We ran WC on In₃CuPt₂La₃ (space group P6̄2m, #189) and found that its average DOS within approximately ±0.4 eV of the Fermi level is 0.592 states/eV per atom.
We ran HSE on Cd₃Mg₂S₃Se₂(100) (space group Imm2, #44) (8.3 Å film) and found that its E_surf is 0.43 J m-2.
When the (001) surface of MnSe2O5 (space group C2/c) (10.2 Å film) is calculated with GGA-PBEsol, the magnetic moment is 0.62 μ_B/atom.
We ran r2SCAN+rVV10 on Zr₃Co₂Ge₄ (space group C2/m, #12) and found that its average DOS within approximately ±0.4 eV of the Fermi level is 0.580 states/eV per atom.
We ran GGA-PBEsol on Pt₂La₃Ca(110) (space group Pmc2₁, #26) (13.0 Å film) and found that its average nearest-neighbor distance is 2.878 angstrom, its distance between the top and bottom atomic planes of the slab is 11.87 angstrom and its shortest nearest-neighbor distance is 2.815 angstrom.
When Ir substituting for Sr in tetragonal SrHfO3 (space group I4/mcm) (1 in 6) is calculated with GGA-PBEsol, the a-axis length is 5.669 angstrom, the cell parameter along the c axis is 8.253 angstrom and the relative change in volume per atom is -1.813 %.
When OsKF₆(112̄0) (space group R3̄, #148) (11.3 Å film) is calculated with GGA-PBEsol, the E_surf is 0.06 J m-2.
When a neutral aluminum-site vacancy (next to 9 Al and 3 Ni) in Al₂CuNi (space group Cm, #8) (36-atom cell) is calculated with r2SCAN+rVV10, the average DOS within approximately ±0.4 eV of the Fermi level is 0.518 states/eV per atom.